FeB-type hafnium monosilicide (r2SCAN structure, axes b < c < a) was studied in LAK + Boltzmann transport with a constant relaxation time (remark: the same calculation in r2SCAN missed its lab check on Hall coefficients for a constant mean free path), where its ordinary weak-field Hall coefficient at 295 K (negative if electron-like) (field along a) equals -15.1 ×10⁻¹⁰ m³/C, its ordinary weak-field Hall coefficient at 295 K (negative if electron-like) (field along b) equals -26.1 ×10⁻¹⁰ m³/C, its ordinary weak-field Hall coefficient at 295 K (negative if electron-like) (field along c) equals -11.1 ×10⁻¹⁰ m³/C and its ordinary weak-field Hall coefficient at 295 K (negative if electron-like) (averaged over directions) equals -17.5 ×10⁻¹⁰ m³/C.
Within scalar-relativistic PBE0, an isolated Ga⁰–Br⁰ atom pair (lowest electronic state found, head-on collision, by centre-of-mass energy) (remark: not checked against measurements) is found to have a distance of closest approach (at 1000 eV) of 0.595 Å and a distance of closest approach (at 3000 eV) of 0.414 Å.
Within hybrid DFT (HSE06), w-AlN with Ca at 18.8% of the metal sites and charge-balancing vacancies at 6.25% of the N sites (stress-free, one quasi-random Al39Ca9N45 cell) is found to have a longitudinal sound speed along c at open circuit of 8.64 km/s.
Within rev-vdW-DF2, CCH2CH2C adsorbed on Ir(111) precovered with 5.8 O per nm² (1.03 nm² cell) is found to have a shortest bond from adsorbate C to surface Ir of 2.02 Å, a longest C-C bond length within the adsorbate of 1.58 Å and a C-H bond length within the adsorbate of 1.10 Å.
A Mo atom (in Cl2Mo; bonded to 2 Cl, and to 4 Cu of the surface) of the adsorbed product of the step MoCl3* → MoCl2* + Cl* (earlier: MoCl5 dissociates at its bond to Cl, then the fragment gives Cl to the face) on bare Cu(111) (coverage 1.14 per nm²) was studied in r²SCAN+rVV10 (remark: the product may have lower forms), where its bond length Mo-Cl equals 2.36 Å, its shortest bond length Mo-Cu (to the surface) equals 2.48 Å, its longest bond length Mo-Cu (to the surface) equals 2.91 Å and its height above the adsorbate-free surface's top heavy atom equals 2.0 Å.
Within ωB97X-D3(BJ), gaseous TiF4(SMe2) (name: (dimethyl sulfide)tetrafluorotitanium) is found to have a zero-point energy of 2.390 eV.
Within ωB97M-V//r²SCAN+rVV10, CH2F2 adsorbed on hydroxylated monoclinic ZrO2(-111), with 4.5 bridging OH per nm² (coverage 0.75 per nm², intact) (remark: not checked against measurements) is found to have an adsorption energy (negative if bound) of -0.68 eV.
Within ωB97M-V/SMD//B3LYP-D4, the first transition state in the aqueous cleavage of the Si-Ge bond of Si(GeH3)(OH)2-GeH3 (a cluster model of SiGe) by water (helped by F⁻) (3 further explicit waters, etchant at 1 mol/L, direct path with no adduct; at this point: Si-O forms, Si-Ge breaks and H transfer) is found to have a Si-Ge Wiberg bond order (bond to the leaving group) of 0.36, an intrinsic atomic orbital charge on the central Si of 1.42 e, an intrinsic atomic orbital charge on the leaving Ge of -0.27 e and a Si-O Wiberg bond order (forming bond) of 0.55.
An O atom (bonded to 3 In and 1 Ga; 2.97 Å from the defect) at an O vacancy holding two H (charge +2; as one H on metal and a hydroxyl; the missing O was bonded to 4 In; nearest metals In at 2.1 Å, In at 2.2 Å, In at 2.3 Å, In at 2.6 Å and In at 3.6 Å) in amorphous indium gallium oxide with an atomic In:Ga ratio of 2:1 was studied in DFT (r2SCAN) (remark: not checked against measurements; a learned potential made the glass; without the cell's charged background, about 0.2 eV higher per unit of positive charge; with the core hole its sign may differ), where its initial-state O 1s binding-energy shift (relative to its element's mean in the defect-free film) equals 0.13 eV and its initial-state O 1s binding-energy shift (relative to the same atom without the defect) equals 0.03 eV.
the aqueous complexation reaction [Y(H2O)8]³⁺ + H3SiO4⁻ = [Y(H3SiO4)(H2O)7]²⁺ + H2O (ligand, in any protonation state: silicate) was studied in PBE0-D3(BJ)/SMD//B3LYP-D4 with 12 explicit outer waters (remark: the same calculation in ωB97M-V/SMD missed its lab check; the method's mean absolute error on like measurements is 2.2 log units), where its log10 of the binding constant at 25 °C equals 4.1.
The Ir vacancy at the antiphase boundary on (110) in IrAl in No. 221 (with a shift of 1/2[1-11], after sliding sideways from the ideal structure) was studied in PBEsol on r²SCAN geometries (remark: not checked against measurements; the reference site may not be converged), where its segregation energy (on the site nearest the fault plane, negative if bound) equals 0.526 eV.
Within ωB97M-V/SMD//B3LYP-D4, the aqueous cleavage of the Si-O bond of SiF2-O in the ring SiF2O(SiH2O)3 (a cluster model of SiO2) by OH⁻ (3 further explicit waters, etchant at 1 mol/L, associative path) (remark: this method missed its lab check) is found to have a Gibbs energy of the reactant complex relative to the separated reactants (25 °C) of 26.3 kJ/mol, a Gibbs energy of the first transition state relative to the separated reactants (Si-O forms and H transfer, 25 °C) of 36.2 kJ/mol, a Gibbs energy of the intermediate relative to the separated reactants (adduct, 25 °C) of -63.3 kJ/mol, a Gibbs energy of the second transition state relative to the separated reactants (Si-O breaks, 25 °C) of 3.0 kJ/mol and a Gibbs energy of the product complex relative to the separated reactants (25 °C) of -53.9 kJ/mol.
An O atom (in C5MoO5; bonded to C; O-C 1.14 Å; one of 2 alike) of the adsorbed product of the step Mo(CO)6 → Mo(CO)5* + CO on (-111)-oriented monoclinic HfO2 after surface hydroxylation (2.3 × 10¹⁴ terminal and 2.3 × 10¹⁴ bridging OH groups/cm²) (coverage 0.76 per nm²) was studied in r²SCAN+rVV10 (remark: the product may have lower forms), where its height above the adsorbate-free surface's top heavy atom equals 2.5 Å.
Within rev-vdW-DF2, Ag in place of one Al atom 4.3 Å below the Al/Rh-terminated RhAl(110) surface (remark: this method missed its lab check on pure metals) is found to have a substitution energy (Ag taken from solid Ag, Al returned to solid Al) of 2.76 eV.
The reaction Ge-H* + GeH4 → Ge-GeH3* + H2 on Si0.5Ge0.5(100)-(2×1), with one H on each dimer atom (1.22 nm² cell, gas at 10 Pa) was studied in transition-state theory on rev-vdW-DF2//r²SCAN+rVV10 (remark: this method missed its lab check on sticking probabilities; one random arrangement of the alloy), where its Arrhenius activation energy of the reaction from the adsorbed state (250 °C) equals 1.77 eV, its log10 of the rate constant of the reaction from the adsorbed state in s⁻¹ (250 °C) equals -4.8, its log10 of the reverse rate constant in s⁻¹ (250 °C) equals -11.8 and its log10 of the reaction probability per collision (250 °C) equals -17.9.
Within ωB97M-V//ωB97X-D3(BJ), the dissociative attachment process e + C3H6 → H⁻ + CH3CHCH in the gas phase (parent molecule: propene) (remark: not checked against measurements) is found to have a thermochemical threshold energy at 0 K of 3.98 eV.
Within transition-state theory on r²SCAN+rVV10, H2O adsorbed on a full inhibitor layer of acetic acid (bound by AcOH + NH2* → C2H3O2* + NH3; 4.3 per nm²) on a-Si3N4 slab terminated by NH2 (4.3 nm⁻²) and NH (4.3 nm⁻²) (1.16 nm² cell) (remark: this method missed its lab check on layers' densities and losses; one patch of a glass that a learned potential made; the slab has a lower form) is found to have a Arrhenius activation energy of molecular desorption (250 °C) of 0.52 eV, a log10 of the prefactor of molecular desorption in s⁻¹ (250 °C) of 15.9, a log10 of the rate constant of molecular desorption in s⁻¹ (150 °C) of 9.6, a log10 of the rate constant of molecular desorption in s⁻¹ (250 °C) of 10.8, a log10 of the rate constant of molecular desorption in s⁻¹ (350 °C) of 11.6 and a log10 of the rate constant of molecular desorption in s⁻¹ (450 °C) of 12.2.
A Ga atom (neighbours O at 1.81, 1.82 and 1.85 Å; nearest metal Ga at 3.12 Å; 1.74 Å from the defect) with the most spin in its sphere at an O vacancy (charge +1; the missing O was bonded to 2 Ga and 2 Zn; nearest metals Ga at 1.7 Å, Ga at 1.9 Å, Zn at 2.5 Å, Zn at 3.3 Å and Zn at 3.7 Å) in low-density a-InGaZnO4 (ρ = 5.24 g/cm³) was studied in LAK on r²SCAN geometries (remark: not checked against measurements; a learned potential made the glass; the isotropic part lacks core polarization; this form is never the stable one in HSE06), where its isotropic ⁶⁹Ga hyperfine coupling equals 1008 MHz, its principal ⁶⁹Ga hyperfine value (smallest in size) equals 949 MHz, its principal ⁶⁹Ga hyperfine value (middle in size) equals 952 MHz and its principal ⁶⁹Ga hyperfine value (largest in size) equals 1122 MHz.
Within r²SCAN with semicore states, a Zn atom (bonded to 4 O at 1.92 to 2.05 Å) (the lower in coupling of 2 such) in amorphous indium zinc oxide with an atomic In:Zn ratio of 1:1 (defect-free, quenched sample 2) (remark: such values missed their lab check; a learned potential made the glass) is found to have a quadrupole coupling C_Q of ⁶⁷Zn of -22.7 MHz.
Within r²SCAN molecular dynamics, a recoiling As atom in GaAs in F-43m (bonded to 4 Ga, 144-atom cell at 0 K, kicked along [0.17 -1 0.01], 48° from pointing at a bonded neighbour, on a line that passes 1.6 Å from the Ga atom 4.4 Å ahead, one trajectory after a recoil of 15.7 eV) is found to have a potential energy over the perfect crystal's (at 59.62 fs) of 9.65 eV, a potential energy over the perfect crystal's (at 91.76 fs) of 11.38 eV, a potential energy over the perfect crystal's (at 133.45 fs) of 11.94 eV, a potential energy over the perfect crystal's (at 200.95 fs) of 12.20 eV, a potential energy over the perfect crystal's (at 305.5 fs) of 11.49 eV and a potential energy over the perfect crystal's (at 455.5 fs) of 10.92 eV.
one Nb atom on suspended single-layer 1H-MoS2 with a vacancy cluster of one Mo plus its six nearest-neighbour S atoms was studied in rev-vdW-DF2 on r²SCAN+rVV10 geometries (remark: not checked against measurements; the empty opening is metastable; leaving the opening costs more), where its barrier to pass through the sheet from where it lands equals 0.59 eV.
the first intermediate in the aqueous cleavage of the Si-O bond of SiF3-OB(OH)3⁻ (a cluster model of borosilicate glass) by F⁻ (3 further explicit waters, etchant at 1 mol/L, associative path; at this point: adduct) was studied in B3LYP-D4/C-PCM (remark: continuum solvation is poor at so high a charge), where its Si-O distance (bond to the leaving group) equals 1.618 Å.
A substitutional Mg impurity at the Al site in α-aluminium oxide (charge +1, spin 1, about C1 symmetry, nucleus: O with 3 Al at 1.86 to 2.04 Å, 6.18 Å from the atom with the most spin) was studied in hybrid DFT (HSE06), where its net p spin on the atom (in its PAW sphere) equals 0.551 electrons.
Within transition-state theory on HSE06-D3(BJ)//r²SCAN+rVV10, the reaction Ru(chd)(CO)2* + H2 → Ru(chd)(CO)(H2)* + CO on methylated amorphous SiO2 (a model of SiOCH), with 2.8 Si-CH3 and 1.4 OH per nm², carrying the product of Ru(chd)(CO)3 → Ru(chd)(CO)2* + CO (1.45 nm² cell, gas at 10 Pa) (remark: not checked against measurements; an approximate top, which may be no true saddle; an unconfirmed saddle; one patch of a glass that a learned potential made; the slab may have a lower form; with estimated vibrations) is found to have a log10 of the rate constant of the reaction from the adsorbed state in s⁻¹ (250 °C) of -3.9.